DFT results

Q: What does r2SCAN+rVV10 give for the etch step HF(g) → F (on 1 Si) + H (on 1 N), with the surface's N-Si parted (HF splitting its H-F bond, starting over Si and N) on clean (101̄0) face of beta-Si₃N₄ (1.32 nm² cell) (remark: the product has a lower form; charges from the smooth valence density)?
A: The total Bader charge of the atoms that came from the gas (with the products adsorbed) is -0.33 e.

Q: What does DFT-r2SCAN give for an In atom (neighbours O at 2.04, 2.05, 2.07 and 2.14 Å; nearest metal In at 3.38 Å; 2.38 Å from the defect) at an O vacancy (charge +1; the missing O was bonded to 4 In; nearest metals In at 2.0 Å, In at 2.3 Å, In at 2.4 Å, In at 2.8 Å and In at 4.0 Å) in amorphous In2O3 (remark: not checked against measurements; a learned potential made the glass; it may ionize in a larger cell; this method's Ga and In couplings were 30 to 70% too small in two measured radicals; the isotropic part lacks core polarization; this form is never the stable one in HSE06)?
A: The isotropic ¹¹⁵In hyperfine coupling is 100 MHz, the principal ¹¹⁵In hyperfine value (smallest in size) is 94.0 MHz, the principal ¹¹⁵In hyperfine value (middle in size) is 96.0 MHz and the principal ¹¹⁵In hyperfine value (largest in size) is 109 MHz.

Q: What does r2SCAN+rVV10 give for Si-doped polar orthorhombic ZrO₂ (Pca2₁) with Si on 6.25% of cation sites ((111) film at -2% biaxial strain, one quasi-random Zr30Si2O64 cell) (remark: the polar phase is strongly distorted)?
A: The density is 5.962 g/cm³ and the effective polar phonon frequency is 267 cm-1.

Task: estimate the unimolecular rate theory on ωB97M-V//PBE0-D3(BJ) result for gaseous BH2I (10 Pa in 100 Pa of N2) (remark: this method missed its lab check on main-group rates).
Answer: log10 of an upper bound on the total one-step unimolecular decomposition rate in s⁻¹ (100 °C) -37.6, log10 of an upper bound on the total one-step unimolecular decomposition rate in s⁻¹ (200 °C) -27.3, log10 of an upper bound on the total one-step unimolecular decomposition rate in s⁻¹ (300 °C) -20.6 and log10 of an upper bound on the total one-step unimolecular decomposition rate in s⁻¹ (400 °C) -15.9

Task: estimate the B2GP-PLYP-D3(BJ)//ωB97X-D3(BJ) result for SnH(CO)⁺ formation from gas-phase SnH₂(CO) (e⁻ + SnH₂(CO) → SnH(CO)⁺ + H + 2e⁻) (remark: not checked against measurements).
Answer: thermochemical threshold energy at 0 K 9.49 eV

Task: estimate the PBEsol + Boltzmann transport with a constant mean free path result for Sr₂N (strontium subnitride) [#166] (r2SCAN structure) (remark: not checked against measurements; without dispersion, so weakly bound layers or chains may lie too far apart).
Answer: transverse orbital magnetoresistance Δρ/ρ (averaged over three axes, with field times mean free path at 100 T nm) 0.20 %, transverse orbital magnetoresistance Δρ/ρ (averaged over three axes, with field times mean free path at 1000 T nm) 16 %, longitudinal orbital magnetoresistance Δρ/ρ (averaged over three axes, with field times mean free path at 100 T nm) 0.17 % and longitudinal orbital magnetoresistance Δρ/ρ (averaged over three axes, with field times mean free path at 1000 T nm) 14 %

Task: estimate the ωB97X-D3(BJ) result for gaseous Cr(PF3)⁻ (sextet, anion of: (trifluorophosphine)chromium).
Answer: Hirshfeld charge on the Cr atom -0.62 e, Hirshfeld charge on the trifluorophosphine ligand -0.38 e, Hirshfeld spin population on the Cr atom 4.53 and Hirshfeld spin population on the trifluorophosphine ligand 0.47

Q: What does RPBE on r2SCAN geometries give for Ru on Ta's site in amorphous TaB2 (mean over sites) (remark: not checked against measurements; a learned potential made the glass)?
A: The substitution energy (against bulk Ru and bulk Ta) is 1.22 eV.

Task: estimate the DFT-HSE06 result for a carbon substitutional on hafnium in ordered Hf₀.₅Zr₀.₅O₂ [#4] (an ordered alloy).
Answer: distance from the C atom to its nearest neighbour, O (charge 0) 1.26 Å, displacement of the C atom from the lattice site (charge 0) 1.27 Å, distance from the C atom to its nearest neighbour, O (charge -2) 1.29 Å, displacement of the C atom from the lattice site (charge -2) 1.64 Å, distance from the C atom to its nearest neighbour, O (charge -4) 1.38 Å and displacement of the C atom from the lattice site (charge -4) 1.65 Å

Q: What does DFT-r2SCAN give for a gold substitutional on aluminum in TiAl₃ (titanium trialuminide) [#139] (the lowest of the inequivalent sites, rich limits set by the pure elements or spontaneous vacancies, ignoring other compounds) (remark: not checked against measurements)?
A: The solution energy (Ti-rich, Au from bulk Au) is -0.38 eV and the solution energy (Al-rich, Au from bulk Au) is 0.20 eV.

Task: estimate the RPBE//r2SCAN+rVV10 result for the etch step H(g) → H (on its neighbour Si), with the surface's Si-Si parted (the first reaction of H• near the Si-Si dimer bond of (*O)(*Si)(*SiH)SiH; O inserted in one of its back bonds) on dimer-reconstructed Si(100)-(2×1) surface with each dimer atom capped by one H (1.18 nm² cell) (remark: not checked against measurements).
Answer: reaction energy (from the separated reactants to the product) -0.84 eV

Q: What does PBE0-D3(BJ)//ωB97X-D3(BJ) give for the gas-phase dissociative electron attachment e⁻ + HCOOH → HCO + OH⁻ (parent molecule: formic acid) (remark: not checked against measurements)?
A: The thermochemical threshold energy at 0 K is 3.05 eV.

Task: estimate the r2SCAN+rVV10 result for the reaction Si-O + HCl → Si-Cl + H-O of one molecule with one Si-O bond in Si₃₆O₇₅H₆ model of amorphous SiO₂ with a 1:6 OH-to-Si ratio (mean over 3 typical bonds) (remark: this method missed its lab check on reaction energies; the glass is a bond-switching model; at some sites the attacked bond doesn't fully break; at some sites it includes a lasting rearrangement of the glass).
Answer: reaction energy (from the free gas and the empty glass, negative if favourable) 0.68 eV

Q: What does r2SCAN+rVV10//rev-vdW-DF2 give for N₂H₄ adsorbed on the Mo(110) surface at an ethylbenzene precoverage of 1.1 nm⁻² (1.75 nm² cell, PhEt: ethylbenzene) (remark: the same calculation in rev-vdW-DF2 missed its lab check on clean surfaces; the clean surface's cell may differ in width)?
A: The change in adsorption energy from the clean surface (positive if weaker) is 0.21 eV.

Task: estimate the r2SCAN+rVV10 result for a Cl atom (bonded to Ge; Cl-Ge 2.13 Å; one of 3 alike) of intact adsorbed GeCl4 on amorphous Al₂O₃ with 7.2 OH groups/nm² (coverage 0.90 per nm²) (remark: one small patch, and a learned potential made the glass; the surface is metastable, as it has a lower form; a bond of the surface opens).
Answer: height above the adsorbate-free surface's top heavy atom 2.5 Å

Task: estimate the r2SCAN+rVV10 result for pseudomorphic Ti/Pt(111).
Answer: biaxial misfit strain (positive if stretched) (against its own hcp (0001)) -5.2 %

Q: What does r2SCAN+rVV10//rev-vdW-DF2 give for the reaction CH3C* → CH2C* + H* on Si/Ti-terminated Ti5Si3(0001) (remark: the same calculation in rev-vdW-DF2 missed its lab check; run without spin, with rev-vdW-DF2's change with spin added; the program warned about an electronic state; the barrier may be too low, as DFT didn't follow the whole path)?
A: The activation barrier from the adsorbed reactant is 0.87 eV.

Q: What does optB88-vdW//rev-vdW-DF2 give for the reaction HF* → F* + H* on Ru(0001) precovered with 3.9 CO per nm² (1.02 nm² cell) (remark: the same calculation in rev-vdW-DF2 missed its lab check on clean surfaces' barriers)?
A: The activation barrier from the adsorbed reactant is 0.54 eV and the reverse activation barrier from the separately adsorbed products is 1.14 eV.

Q: What does DFT-r2SCAN give for Li_i in amorphous Y₂Si₂O₇ (charge +1, Fermi level at mid-gap, mean over cells' lowest sites) (remark: not checked against measurements; a learned potential made the glass; the glass settled further in some cells)?
A: The solution energy (against bulk Li) is -2.18 eV and the solution energy (against a free Li atom) is -3.76 eV.

Q: What does transition-state theory with Eckart tunneling on PW6B95-D3(BJ)//ωB97X-D3(BJ) give for the reaction NbBr₅(g) + SiH₃N(CH₃)₂(g) → Nb(N(CH₃)₂)Br₄(g) + SiH₃Br(g) (ligand exchange) (remark: not checked against measurements)?
A: The log10 of the rate constant in cm³ molecule⁻¹ s⁻¹ (100 °C, high-pressure limit) is -19.5, the log10 of the rate constant in cm³ molecule⁻¹ s⁻¹ (200 °C, high-pressure limit) is -18.9, the log10 of the rate constant in cm³ molecule⁻¹ s⁻¹ (300 °C, high-pressure limit) is -18.4 and the log10 of the rate constant in cm³ molecule⁻¹ s⁻¹ (400 °C, high-pressure limit) is -18.1.

Q: What does ωB97M-V without VV10//ωB97X-D3(BJ) give for gaseous InMe2(StBu) (name: (tert-butanethiolato)dimethylindium)?
A: The dipole moment is 1.92 D.

Task: estimate the r2SCAN+rVV10 result for HfO₂ with the monoclinic P21/c structure, In acceptors on 6.25% of the cation sublattice, O-site vacancies (1.56%) providing charge compensation (clamped to the polar phase's (111) plane at 0% biaxial strain, in its own lowest orientation, one quasi-random Hf30In2O63 cell) (remark: the monoclinic phase is strongly distorted).
Answer: volume per cation site 35.02 Å³ and mean in-plane stress (positive if tensile) 2.7 GPa

Task: estimate the B3LYP-D4/C-PCM with no outer waters result for the aqueous [Fe(C₄H₄O₅)(H₂O)₄]⁺ ion (octahedral, sextet, ligand bound by 1 alcohol O and 1 carboxyl O, protonated at carboxyl O; ligand, in any protonation state: L-malate).
Answer: O-H bond length of the most positive H 0.972 Å, zero-point energy 489.4 kJ/mol and coordination number of Fe 6

Task: estimate the DFT-r2SCAN result for an O atom (bonded to 1 In, 1 Ga and 2 Zn; 3.03 Å from the defect) at an O vacancy holding one H (charge -1; as H on metal; the missing O was bonded to 2 In and 1 Ga; nearest metals In at 1.4 Å, In at 1.8 Å, Ga at 2.3 Å, Zn at 3.4 Å and Zn at 3.4 Å) in In-Ga-Zn oxide (amorphous, 1:3:2 metal atomic ratio) (remark: not checked against measurements; a learned potential made the glass; metals trap two of the electrons, and in HSE06 such forms are almost never as stable as charge +1; without the cell's charged background, about 0.2 eV higher per unit of positive charge; with the core hole its sign may differ).
Answer: initial-state O 1s binding-energy shift (relative to its element's mean in the defect-free film) 0.18 eV and initial-state O 1s binding-energy shift (relative to the same atom without the defect) -0.07 eV